According to hybrid DFT (HSE06), MgZn5STe4Se (space group Pm) has a ΔE_mix vs. Pm MgZn₅SSe₅ and Pm MgZn₅STe₅ of 16.18 meV atom⁻¹.